Computed values

## Al2CuPt3Ru [No. 107]
hybrid DFT (HSE06) results
remark: doubtful: it includes the strain energy of another functional's geometry
excess enthalpy over a mechanical mixture of I4mm RuCu4Al2 and I4mm RuPt4Al2: -145.1 meV/atom